Computed values

DFT (PBEsol) predicts that diffusive transport of silver along the Rh(111)/TiN(111) coincidence interface (TiN terminated by Ti) (commensurate 16:13 interface supercell, rotated 13.9°, TiN strained -0.4%/-0.4%) (remark: the same calculation in r2SCAN missed its lab check; an idealized interface; metastable, as the host can rebuild around the defect) has an energy of the pair of substitutional Ag and a vacancy on Rh sites above the most stable state of Ag there of 1.38 eV.